Q: What does rev-vdW-DF2 give for Co substitutional at the Hf site of freestanding single-layer 1T-HfS₂ (remark: a carrier spreads over the cell; its spin or shape changed in this method; such values missed their lab check)?
A: The trap level Et − Ev (+1/0) is -0.42 eV, the trap depth Ec − Et (+1/0) is 1.64 eV, the vacuum-aligned ε(+1/0) is -6.94 eV, the trap level Et − Ev (0/-1) is 0.22 eV, the trap depth Ec − Et (0/-1) is 1.00 eV and the vacuum-aligned ε(0/-1) is -6.30 eV.

Q: What does RPA+rSE@PBEsol//r²SCAN+rVV10 give for NH₃ bound to hydroxylated α-Al₂O₃(0001), areal density of bridging OH 15.3/nm² (coverage 0.73 × 10¹⁴ cm⁻², molecular state) (remark: not checked against measurements)?
A: The E_ads (negative for stable adsorption) is -0.50 eV.

Task: estimate the ωB97M-V/SMD//B3LYP-D4 result for In–As bond oxidation in In(OH)₂(H₂O)-AsH₂ (InAs cluster model) by aqueous H₂O₂ (stepwise oxidative pathway, 1 M etchant, 3 added explicit waters) (remark: this method missed its lab check; the change with temperature is unreliable; B3LYP-D4 and ωB97M-V disagree, so the saddle may be misplaced; probably too high, as this functional overestimates saddles with a long O-O bond; the metal has fewer neighbors than in many solids, so may react far more easily than its film; the metal may hold too few waters; ωB97M-V's barriers on metals are below measured ones).
Answer: largest free energy barrier at 80 °C measured from the reactants or any preceding minimum 128.1 kJ mol⁻¹ and log₁₀(k_TST/s⁻¹) per bond (80 °C, [etchant] = 1 M) -6.1

Task: estimate the HSE06 result for the Nᵢ defect in ZnO (charge +2, spin 1/2, about Cs symmetry, nucleus: Zn with 4 O at 1.93 to 2.15 Å, 2.88 Å from the atom with the most spin, mean of 2 alike) (remark: this charge is never the stable one; the isotropic part lacks core polarization).
Answer: smallest-magnitude principal value of the ⁶⁷Zn hyperfine tensor 5.31 MHz, intermediate-magnitude principal value of the ⁶⁷Zn hyperfine tensor 6.06 MHz and ⁶⁷Zn A-tensor principal value (largest by magnitude) 8.68 MHz

Task: estimate the optB88-vdW//rev-vdW-DF2 result for self-adsorbed atomic Ni on Ni(111) (cell cross-section 0.85 nm^2) (remark: not checked against measurements; lies above a mixture of thinner and denser layers in rev-vdW-DF2).
Answer: E_f per adsorbate at 4.7 nm⁻² (average, referenced to bulk Ni) 0.69 eV, E_f per adsorbate at 7.1 nm⁻² (average, referenced to bulk Ni) 0.55 eV, E_f per adsorbate at 9.4 nm⁻² (average, referenced to bulk Ni) 0.40 eV, E_f per adsorbate at 11.8 nm⁻² (average, referenced to bulk Ni) 0.33 eV, E_f per adsorbate at 14.2 nm⁻² (average, referenced to bulk Ni) 0.22 eV and E_f per adsorbate at 16.5 nm⁻² (average, referenced to bulk Ni) 0.13 eV

Task: estimate the rev-vdW-DF2 result for decomposition of surface-bound Ir(C₂H₄) to Ir* and C₂H₄* on Al/Ir-terminated IrAl (110) (remark: this method puts whole depositions too far uphill).
Answer: ΔE_rxn (species adsorbed separately) 0.43 eV

Task: estimate the ωB97M-V//ωB97X-D3(BJ) result for the gas-phase dissociation TaH2F3 → TaH2F2 + F (remark: not checked against measurements).
Answer: D_0 5.72 eV

Q: What does transition-state theory on optB88-vdW//r²SCAN+rVV10 give for MoCl5 adsorbed on a full inhibitor layer of bis(dimethylamino)dimethylsilane (bound by SiMe2(NMe2)2 + 2 H* → SiC4H13N* + C2H7N; 2.0 per nm²) on amorphous WO₃, OH coverage 4.1 nm⁻² (native WOx model) (simulation cell cross-section 1.46 nm²) (remark: not checked against measurements; one patch of a glass that a learned potential made; other bonds change too; with estimated vibrations)?
A: The Arrhenius activation energy Ea,des for desorption of the intact molecule, T = 400 °C is 0.70 eV, the log10 of the molecular desorption rate constant in s⁻¹ at 250 °C is 9.8, the log10 of the molecular desorption rate constant in s⁻¹ at 400 °C is 11.3 and the log10 of the molecular desorption rate constant in s⁻¹ at 550 °C is 12.2.

Task: estimate the LDA on r²SCAN+rVV10 geometries result for the Al(110)/wz-AlN(0001)/Al(110) heterostructure under short-circuit conditions (8 cation layers thick, fcc Al strained to match the film, abrupt interfaces, single domain) (remark: the same calculation in r2SCAN+rVV10 missed its lab check; includes any change in the interface's bonding).
Answer: n-type Schottky barrier for P away from the electrode relative to P toward it -0.04 eV

Q: What does r²SCAN with a full core hole give for an O atom (neighbours Ga at 1.80 Å (which has 4 O), In at 2.06 Å (4 O), Zn at 2.06 Å (5 O); 3.22 Å from the defect) at an O vacancy (charge 0; the missing O was bonded to 3 In and 1 Ga; nearest metals Ga at 1.6 Å, In at 1.8 Å, In at 2.4 Å, In at 2.7 Å and In at 3.4 Å) in amorphous In-Ga-Zn-O (In:Ga:Zn = 3:1:1) (1 eV smearing, energy calibration from the experimental ZnO peak position) (remark: such values missed their lab check; a learned potential made the glass)?
A: The oxygen K-edge XAS onset (0.25 Mb cross-section threshold) is 531.60 eV, the center of mass of the O K-edge XAS spectrum between 528 and 548 eV is 538.67 eV, the photon energy of the 1st of 3 absorption maxima at the oxygen K edge is 535.1 eV, the hν at the 2nd of 3 O K-edge absorption maxima is 540.4 eV and the energy of the 3rd of 3 absorption maxima at the oxygen K edge is 542.7 eV.

Task: estimate the GGA-PBEsol result for (Al, Ta) co-doped monoclinic ZrO₂ (P21/c) with 6.25% Al and 6.25% Ta on the cation sites (zero pressure, one Zr₂₈Al₂Ta₂O₆₄ SQS).
Answer: direction-averaged clamped-strain static permittivity 20.8, lowest principal static dielectric constant at constant strain 17.2, intermediate principal static dielectric constant (strain-clamped) 21.7 and greatest principal value of the static relative permittivity tensor at zero strain change 23.5

Task: estimate the r²SCAN-D4//ωB97X-D3(BJ) result for the gas-phase ion-pair formation e⁻ + HfCl3(O2CH) → HfCl3⁺ + O2CH⁻ + e⁻ (remark: not checked against measurements).
Answer: Eth (thermochemical, 0 K) 9.90 eV

Task: estimate the ωB97M-V//ωB97X-D3(BJ) result for the reaction BH₂(SiH₃)(g) + e⁻ → BH(SiH₃)(g) + H⁻(g) (remark: not checked against measurements).
Answer: Eth (thermochemical, 0 K) 3.57 eV

Q: What does harmonic transition-state theory on r²SCAN+rVV10//rev-vdW-DF2 give for the decomposition of surface-bound N(CH₃)₃ to surface-bound CH₃N(CH₂)CH₃ and hydrogen adatom on Pt(111) (remark: the same calculation in rev-vdW-DF2 missed its lab check on barriers)?
A: The log10(k1/s⁻¹), forward step, T = 200 °C is 7.1, the log10(k1/s⁻¹), forward step, T = 300 °C is 8.5, the log10(k1/s⁻¹), forward step, T = 400 °C is 9.5, the log10(k_rev/s⁻¹) at 300 °C, per site at unit coverages is 5.1 and the log₁₀ of the surface reaction probability per collision from the gas phase at 300 °C is 0.0.

Q: What does GGA-PBEsol give for randomly distributed H interstitials in W (#229) (6.0 defects per 100 lattice sites)?
A: The electronic density of states at the Fermi energy, N(EF) is 0.50 states/(eV atom).

Task: estimate the r²SCAN+rVV10 result for wurtzite-type AlN with indium substituted on 25% of the cation sites (zero pressure, one Al₃₆In₁₂N₄₈ SQS).
Answer: volume per cation 22.98 Å^3, c/a 1.609 and average internal parameter u 0.3805

Task: estimate the ωB97M-V/SMD//B3LYP-D4 result for the formation of TiF(OH)₂(OOH) and Ti(OH)₄ from H₂O₂ and Ti(OH)₃(OTiF(OH)₂) in an aqueous medium (undissociated species, c = 1 mol/L, pure H2O as implicit solvent only) (remark: checked against only a few measurements).
Answer: reaction free energy at 25 °C 6.6 kJ mol⁻¹ and electronic energy of reaction 22.5 kJ mol⁻¹

Task: estimate the r²SCAN on r²SCAN+rVV10 geometries result for an O atom (in C9H17HfN2O3; bonded to H and O, and to Hf of the surface; donating an H bond to O) of the adsorbed product of the step O-Hf(C5H5)(NMe2)2* + O3 → O-Hf(C5H5)(NMe2)(NMeCH2-OOOH)* (earlier: HfCp(NMe2)3 binds at O-H and loses NMe2 as HNMe2) on monoclinic HfO₂(1̄11) hydroxylated to 2.3 bridged and 2.3 terminal OH groups/nm² (0.76 nm⁻² coverage) (remark: the product may have lower forms; less sure, as electrons probably drifted into a level that the hole pulls down).
Answer: Bader charge on core-ionised O, counting the hole's positive charge -0.46 e and number of electrons gained by the adsorbate on core-hole formation from Bader analysis, which overestimates the charge transfer 0.20

Q: What does r²SCAN molecular dynamics give for the recoil ejection of SiF from the surface of Si(100)-(2×1):H surface (one H per dimer atom) after substitution of F for H at 6.8 sites/nm² (center-of-mass impulse on SiF along the outward normal, with its Si atom 1.51 Å below the highest atom and 3 Si-Si bonds to the substrate, cell area 1.18 nm², T = 0 K) (remark: this method missed its lab check on differences between elements' cohesive energies; the threshold for a recoil of one of its atoms alone could be quite different)?
A: The threshold recoil energy is 8.16 eV and the minimum recoil energy for ejection over the removal energy at frozen geometry is 1.30.

Q: What does RPBE//rev-vdW-DF2 give for Co(CH₂CHCH₂)(CO)₂ adsorbed on the Co/Si-terminated CoSi(100) surface (remark: the same calculation in rev-vdW-DF2 missed its lab check)?
A: The E_f (vs. Co(s), CH₄(g), H₂O(g), H₂(g)) is 6.36 eV.

Q: What does RPBE at r²SCAN's lattice give for the Bᵢ defect in quartz (SiO₂) (#154) (charge +3, C2 symmetry, local vibrational mode: the highest of 4, in a phonon gap) (remark: its lab check passed, but had no case like this)?
A: The harmonic frequency ω is 947 cm-1.

Task: estimate the ωB97M(2)//PBE0-D3(BJ) result for the gas-phase reaction SiH3(iBu) → SiH4 + Me2C=CH2 (remark: not checked against measurements).
Answer: enthalpy of activation at 298 K (one step) 302.3 kJ mol⁻¹

Task: estimate the ωB97M-V/C-PCM//B3LYP-D4 result for HF(aq) + Ga(OH)₂(OGaF₂(H₂O))(H₂O)(aq) → GaF₃(H₂O)(aq) + Ga(OH)₃(H₂O)(aq) (undissociated species, c = 1 mol/L, pure H2O as implicit solvent only) (remark: checked against only a few measurements).
Answer: reaction free energy at 25 °C 16.1 kJ mol⁻¹

Q: What does B3LYP-D4/C-PCM with 12 explicit outer waters give for [Au(CH₃N₅)(OH)(H₂O)₂]2+ in water (square planar, singlet, ligand bound by 1 ring N, protonated at ring N; ligand, in any protonation state: 5-aminotetrazolate)?
A: The average distance between Au and the coordinating ring N of the ligand is 2.007 Å, the ⟨r(Au–OOH)⟩ is 1.971 Å, the average Au–Ow bond distance is 2.015 Å, the hydrogen-bond number NHB (donor: solute, acceptor: outer waters) is 6 and the total number of HBs accepted from the outer solvating waters is 1.